DFT results

compound	space group	system	functional	remark	result
ordered inverse spinel zinc orthostannate	P4$_1$22	Ru incorporated on the Sn sublattice (RuSn)	DFT-r2SCAN	-	distance from the Ru atom to its nearest neighbour, O (charge +2) 1.89 Å; displacement of the Ru atom from the lattice site (charge +2) 0.02 Å; distance from the Ru atom to its nearest neighbour, O (charge +1) 1.93 Å; displacement of the Ru atom from the lattice site (charge +1) 0.02 Å; distance from the Ru atom to its nearest neighbour, O (charge 0) 1.98 Å; displacement of the Ru atom from the lattice site (charge 0) 0.04 Å
RuF₅* on RuAl(100) (Al-terminated) with 11.2 F per nm² pre-adsorbed	-	supercell area of 1.07 nm²	optB88-vdW//rev-vdW-DF2	the same calculation in rev-vdW-DF2 missed its lab check on clean surfaces; the surface itself rearranges; the layer rearranges into a higher form than its reference, and a lower one may exist	adsorption energy (negative if bound) -5.51 eV
short-circuited Ir/o-Hf$_{0.5}$Zr$_{0.5}$O$_2$/Ir heterostructure (polar Pca2_1 phase, all layers (111)-oriented)	-	6 cation planes thick, ordered alloy, fcc Ir strained to fit the film, abrupt single-domain model, polarization counted from cubic fluorite, with 1/2 O removed and 1/2 F added for each outermost cation at its top interface, polarized away from the top interface	RPBE on r2SCAN+rVV10 geometries	not checked against measurements	out-of-plane electric field in the film (negative if it opposes the polarization) 2.7 MV/cm
indium gallium oxide (amorphous, 3 In per 1 Ga)	-	H atom (neighbours Ga at 1.65 Å (which has 3 O), In at 1.93 Å (4 O); nearest O at 2.46 and 2.48 Å) at an O vacancy with one H 3.7 Å away (charge -1; as H on metal; the missing O was bonded to 2 In and 1 Ga; the metals nearest to the vacant site are In at 2.0 Å, In at 2.0 Å, In at 3.4 Å, In at 3.4 Å and In at 3.5 Å)	LAK on r2SCAN geometries	such values missed their lab check, which had only other elements; a learned potential made the glass; metals trap two of the electrons, and in HSE06 such forms are almost never as stable as charge +1	quadrupole coupling C_Q of ²H 0.083 MHz; field-gradient asymmetry η 0.12
α-cristobalite SiO$_2$(101) surface with 4.9 single silanol groups per nm²	-	band of the C-C stretch of CH bonded to two C and Hf (mixed with the bend of CH bonded to two C and Hf; C-C stretch of CH3 bonded to C; the 3rd highest in wavenumber of 3 such; 2 modes per cell) at the reacting site after the step O-H* + Hf(MeCp)2Me(OMe) → O-Hf(MeCp)2Me* + MeOH, 1.6 nm² cell	DFT-PBEsol	the product may have lower forms	mean length of the stretching bonds 1.417 Å
Zn replacing Hf near the interface of an amorphous HfO$_2$ layer on amorphous InGa$_3$Zn$_2$O$_8$	-	1.7 Å into the amorphous HfO2 from interface 1, at a site bonded to 6 O, Fermi level at the VBM of amorphous InGa3Zn2O8, against hcp Zn and hcp Hf	HISS	one site in one model; a hybrid's energy for a metal is a doubtful reference; not checked against measurements	formation energy (charge 0) 8.89 eV
wurtzite GaN with 8.33% Sr and 8.33% Ge on the cation sublattice	-	stress-free, one quasi-random Ga40Sr4Ge4N48 cell	DFT (LDA)	the same calculation in HSE06 missed its lab check	theoretical band gap (counting any defect levels) 1.2 eV
Ge_Hf in an MIM capacitor (monoclinic HfO$_2$(010) dielectric, Mo(110) electrodes, 5.6 extra O/nm²)	-	2.8 Å from the electrode's outer plane at interface 1, at a site bonded to 7 O, 9.4×10¹³ per cm²	LAK	one site in one model; includes another atom's leaving its site	number of Bader electrons that the electrode gains from the defect -0.94; Bader charge of the Ge atom 1.43 e
β-Si$_3$N$_4$(0001) with OH and NH coverages of 6.0 and 6.0 nm⁻²	-	etch step (*N)2(*NH)Si(OH) + HF(g) + H2O(g) → (*N)2(*NH)SiF + H2O(g) + H2O(g) (HF replacing OH, with H2O as the proton's relay), 1.50 nm² cell	r2SCAN+rVV10	the surface is metastable, as it has a lower form	zero-point correction to the co-adsorption energy of both molecules before reaction 0.19 eV; zero-point correction to the reaction energy (from the separated reactants to the separated products) 0.00 eV
monoclinic (P21/c) HfO2 with La on 6.25% of the cation sites, compensating vacancies on 1.56% of the O sites and uncompensated vacancies on 3.12% of the O sites	-	stress-free, one quasi-random Hf30La2O61 cell	DFT (LDA)	not checked against measurements	energy relative to the polar Pca21 phase -18.8 meV per formula unit
clean (2 × 1) Ge(001) surface	-	band of the bend of GeH bonded to three Ge (2 modes per cell) at the reacting site after the step SiH3CH3(g) → SiH2CH3* + H* (at the two atoms of one dimer (bare Ge and bare Ge)), 2.6 nm² cell	DFT-PBEsol	the product may have lower forms	harmonic wavenumber (intensity-weighted mean) 526 cm-1
clean monoclinic HfO$_2$(001) surface	-	surface Hf atom (bonded to 5 O, and to 2 F of the adsorbate; 0.8 Å below the adsorbate-free surface's top heavy atom) beside intact adsorbed WF6, coverage 0.95 per nm²	r2SCAN ΔSCF on r2SCAN+rVV10 geometries	its lab check passed, but had no case like this; the surface is metastable, as it has a lower form; its calibration, in a metal, may not carry over; at best metastable, as a reacted form is lower; a bond of the surface opens; less sure for a transition metal in a compound	core-level Hf 4f7/2 binding energy (from the vacuum level of the adsorbate-free surface, calibrated to one measured line) 22.39 eV